Compound & Symmetry & System & Theory & ħω of F (softer of two modes perpendicular to the path, fixed host) [meV] & Higher vibrational energy ħω of F perpendicular to the migration path (host atoms fixed) [meV] \\
\hline
NiSi2 (nickel disilicide) & #225 & interstitial F diffusion, F surrounded by 2 Si and 1 Ni at the rate-determining saddle point for three-dimensional diffusion & r²SCAN & 40 & 48 \\